DFT results

PBEsol+D3 gives the (010) surface of aluminum selenide (Al2Se3) (space group Cc) (10.0 Å thin film) an electron affinity χ of 4.13 eV. GGA-PBEsol predicts that a two-dimensional crystal of ordered W0.5Mo0.5Te2 (space group Cm) (2 ML) (remark: doubtful) has an electron affinity χ of 3.84 eV.